Computed values

orthorhombic B3In2P2Sb3 [Imm2, no. 44]; LDA; V/N 20.8 A^3/atom
hexagonal CV2Zr [P6_3/mmc, no. 194]; PET-OMat-S (machine-learned potential); heat of formation -0.27 eV per atom
orthorhombic HgMgS2 [Pmn2_1, no. 31]; r2SCAN+SOC; V/N 24.1 A^3/atom
Mg2HgZn2Te5 [R3m], at 1 GPa; PBEsol (remark: without LO-TO splitting); ω_max(Γ) 289 cm^-1
rhombohedral Ga2GeMgO6 [R3, no. 146], in the unit cell of MgGa2SnO6; EV93; relative permittivity ε_r (electronic contribution, averaged over directions) 4.002; static refractive index n(0) averaged over directions 2.001; refractive index difference n_e − n_o -0.030
Zr2W2C3 [Imm2]; PET-OMat-S (machine-learned potential); wavenumber of the lowest-lying optical phonon at the Brillouin zone centre (negative if imaginary) 110.7 cm^-1
Hg3BeSe2Te2 [Pmm2]; PBEsol; V/N 28.1 A^3/atom
D1a Ni4W, uniaxial [100] strain of +2%; PBEsol; density of electronic states g(E) within roughly 0.2 eV on either side of the Fermi level 0.909 states/eV per atom; E_strain 2.715 meV/atom; uniaxial tensile stress (negative in compression) 4.048 GPa
BiSbAlS4Br [Cm], -0.8% biaxial strain in the (001) plane; r2SCAN+D3(BJ); E_strain 0.887 meV/atom; average in-plane stress (tensile positive) -0.760 GPa
hexagonal Ca2GeSiZn2 [P-6m2, no. 187]; MS0; V/N 21.4 A^3/atom
cubic Mo3Ta [Fm-3m, no. 225]; r2SCAN; density 12.08 g/cm3; mean nearest-neighbor separation 2.756 angstrom; unit-cell edge length a 6.364 angstrom; mean bond length between the Ta site and its 8 nearest neighbours 2.756 angstrom
cubic Ge3P4 [P-43m, no. 215]; PET-OMat-S (machine-learned potential); average lattice thermal conductivity at 300 K 19.42 W m-1 K-1; directionally averaged lattice thermal conductivity at 300 K without isotope scattering 21.89 W m-1 K-1
orthorhombic Au5Tl [Cmmm, no. 65]; PBEsol (remark: without LO-TO splitting); ω_max(Γ) 130 cm^-1
trigonal AuIn2Pd [P-3m1, no. 164]; WC; density of electronic states g(E) within roughly 0.2 eV on either side of the Fermi level 0.423 states/eV per atom; average electron speed at the Fermi level 9.174 10⁵ m/s
tetragonal GaI5K4 [I4, no. 79]; SCAN; theoretical band gap 3.46 eV
Ni2In-type CoGeMn, uniaxial [11-20] strain of +1.5%; r2SCAN; wavenumber of the lowest-lying optical phonon at the Brillouin zone centre (negative if imaginary) -72.58 cm^-1
rhombohedral Al2BGa2P5 [R3m, no. 160], +1.5% biaxial strain parallel to (10-10), zero out-of-plane strain; rev-vdW-DF2; theoretical direct gap E_g,dir 0.776 eV
tetragonal CaO2Sr [P-4m2, no. 115]; rigid-ion Morse (force field); enthalpy of mixing ΔH_mix from the F-43m end members CaO and SrO 9.384 meV/atom
hexagonal SiSn [P6_3mc, no. 186], (0001) plane strained biaxially by +2%; HSE06 (remark: without LO-TO splitting); ω_max(Γ) 354 cm^-1
monoclinic Au2F8Mg [C2/m, no. 12], (001) plane strained biaxially by -1.5%; r2SCAN; theoretical direct gap E_g,dir 2.142 eV
hexagonal Al6ScZr2 [P6/mmm, no. 191], in the unit cell of ScZr2Ga6; AM05; density of electronic states g(E) within roughly 0.2 eV on either side of the Fermi level 0.401 states/eV per atom
tetragonal Al2InLi3Te6 [I-4, no. 82]; PBEsol (remark: without LO-TO splitting); ω_max(Γ) 348 cm^-1
orthorhombic F4FeLi [Cmmm, no. 65], uniaxial [100] strain of -0.8%; MACE-MPA-0 (machine-learned potential) (remark: doubtful: it relaxed to a cell whose proportions differ from the given one's by over 8%); highest Γ-point phonon frequency of the simulation cell 489.3 cm^-1; E_strain 0.388 meV/atom; uniaxial tensile stress (negative in compression) -1.302 GPa
monoclinic copper aluminum telluride [Pm, no. 6], at 2 GPa; r2SCAN+D3(BJ); unit-cell edge length a 4.039 angstrom; b-axis lattice constant 4.036 angstrom; cell parameter along the c axis 5.987 angstrom; density 5.884 g/cm3; mean nearest-neighbor separation 2.622 angstrom; shortest center-to-vertex distance in the Al coordination polyhedron 2.624 angstrom; vs experiment: CuAlTe2 (chalcopyrite, I-42d) at ambient pressure: density = 5.5 g/cm³
Mg3MoN4 [Pmn21]; HSE06; wavenumber of the lowest-lying optical phonon at the Brillouin zone centre (negative if imaginary) 151.2 cm^-1
trigonal BaClPSr [P3m1, no. 156]; r2SCAN (remark: doubtful: two programs disagree under PBEsol); hole effective mass m_h* harmonically averaged over directions 2.298 m0
tetragonal Al3Mo4Ti [I4/mmm, no. 139]; r2SCAN-L (remark: doubtful: it includes the strain energy of another functional's geometry); heat of formation -0.14 eV per atom
tetragonal CoFe2Ge [P4/mmm, no. 123], (100) plane strained biaxially by -1%; PBEsol; theoretical band gap 0.00 eV
tetragonal AsBaGeRh2 [I4mm, no. 107]; HSE06; V/N 21.4 A^3/atom
orthorhombic AsGa4N2Sb [Pmm2, no. 25]; PBEsol (remark: without LO-TO splitting); ω_max(Γ) 606 cm^-1
tetragonal Al6CaPd [P4/mmm, no. 123]; HSE06; V/N 19.3 A^3/atom
tetragonal AsNbZr [I4/mmm, no. 139], (001) plane strained biaxially by -0.8%; r2SCAN; density of electronic states g(E) within roughly 0.2 eV on either side of the Fermi level 0.511 states/eV per atom; average in-plane stress (tensile positive) -2.474 GPa